Calculated properties

| Compound | Symmetry | Theory | Calculated E_g (direct) [eV] |
|---|---|---|---|
| BeCdHg3S5 | No. 160 | DD-PBE0 | 0.978 |